compound & space group & functional & calculated band gap [eV] \\
\hline
BaZnGeO$_{4}$ & P6$_{3}$ & DFT (r2SCAN) & 3.64 \\
Sr$_{2}$ScHO$_{3}$ & P4/nmm & hybrid DFT (HSE06) & 4.84 \\